PtTiO4 in I41md, temperature: 300 by r2SCAN+U → lattice thermal conductivity along c at 300 K by the Boltzmann equation in r2SCAN+U 21.18 W/(m K)
BeWO4 in P-43m, temperature: 300, grain: 20 by r2SCAN+U → lattice thermal conductivity along c at 300 K by the Boltzmann equation in r2SCAN+U 26.93 W/(m K)
PtTi3O8 in P-421m, temperature: 300 by r2SCAN+U → lattice thermal conductivity along c at 300 K by the Boltzmann equation in r2SCAN+U 3.60 W/(m K)
2H-YCuO2 in P63/mmc, temperature: 300 by r2SCAN+U → lattice thermal conductivity along c at 300 K by the Boltzmann equation in r2SCAN+U 29.65 W/(m K)
orthorhombic KCuO2 in Cmcm, temperature: 300 by r2SCAN+U → lattice thermal conductivity along c at 300 K by the Boltzmann equation in r2SCAN+U 13.42 W/(m K)
orthorhombic CsCuO in Pnma, temperature: 300 by r2SCAN+U → lattice thermal conductivity along c at 300 K by the Boltzmann equation in r2SCAN+U 0.90 W/(m K)
CoAl(BO3)2 in R-3, temperature: 300 by r2SCAN+U → lattice thermal conductivity along c at 300 K by the Boltzmann equation in r2SCAN+U 40.85 W/(m K)
Zn2Ni3O8 in P4332, temperature: 300 by r2SCAN+U → lattice thermal conductivity along c at 300 K by the Boltzmann equation in r2SCAN+U 10.02 W/(m K), rise in the lattice thermal conductivity in r2SCAN+U at 300 K with one isotope of each element 1.2 %